We ran PBEsol on HSE06 geometries on an Os atom occupying a Si lattice site in α-quartz silica (charge +1, spin 1/2, about C2 symmetry, nucleus: Os with 4 O at 1.80 to 1.83 Å, part of the defect and with the most spin) (remark: transition-metal guests' couplings missed their lab check; much of the isotropic part may be the PAW potential's error; the PAW potential made test molecules' isotropic parts too large; the orbital term is left out, and may be large; the isotropic part lacks core polarization) and found that its ¹⁸⁹Os HFC constant a_iso is -311 MHz.
When an ordered monolayer of the carboxylic acid C12H24O2 (R-COOH → RCOO* + ½ H2, R = undecyl) on (111) face of bare copper (4.55 molecules per nm², 1 per cell) is calculated with BEEF-vdW on rev-vdW-DF2 geometries (remark: this kind of calculation missed its lab check; such changes were mostly too negative), the overlayer-induced change in work function ΔW is -0.88 eV.
We ran r2SCAN on Si at the fcc Ir Σ9 (114)[1-10] symmetric tilt GB (one solute atom per 1.25 nm²) (remark: not checked against measurements; the parted cell's thin grains changed as it relaxed) and found that its solute energy at the fracture surface, left in place after cleavage, relative to substitutional solution in bulk Ir (negative = segregates) is -1.24 eV.
When the band of the umbrella of SiH3 bonded to Si (2 modes per cell) at the reacting site after the step Si2H6(g) → SiH3* + SiH3* (at the two atoms of one dimer (bare Si and bare Si)) on otherwise H-covered Si0.5Ge0.5(001)-2×1 (2.5 nm² cell) is calculated with r2SCAN+rVV10 (remark: not checked against measurements; this method's intensities are noisy on Si and Ge, and weak ones by twofold or more; the product may have lower forms), the integrated IR absorption intensity per cell, polarised along the surface normal is 200 km/mol.
When an O atom (bonded to 2 In and 1 Ga; 2.83 Å from the defect) at an O vacancy holding one H (charge -1; as H on metal; the missing O was bonded to 3 In and 1 Ga; nearest metals Ga at 1.9 Å, In at 2.6 Å, In at 2.7 Å, In at 3.1 Å and Ga at 3.2 Å) in a-InGaZnO4 at a low density of 5.53 g/cm³ is calculated with LAK on r2SCAN geometries (remark: such values missed their lab check; a learned potential made the glass; metals trap two of the electrons, and in HSE06 such forms are almost never as stable as charge +1; includes a lasting rearrangement of the glass), the ¹⁷O C_Q is 6.04 MHz.
When a free-standing HfO2 slab (parent phase: polar orthorhombic Pca21, orientation: (110), cation layers: 12) (polar axis c, bare) is calculated with r2SCAN+rVV10 (remark: not checked against measurements; the k-mesh can miss a band edge), the bulk-referenced electron affinity (average of the two surfaces) is 1.25 eV.
We ran r2SCAN-D4//ωB97X-D3(BJ) on the gas-phase dissociative electron attachment e⁻ + Co(MeCp)(CO) → Co(CO) + MeCp⁻ (remark: not checked against measurements) and found that its minimum energy thermochemically required for the reaction at 0 K is 2.29 eV.
When the reaction Ru(CH2CHCH2)2(cod)(g) + 3 H2(g) → Ru(s) + 7 C2H4(g) (cod: 1,5-cyclooctadiene) is calculated with ωB97M(2) with measured sublimation enthalpies (remark: the same calculation in ωB97M-V missed its lab check), the ΔrH(298 K) is 2.14 eV.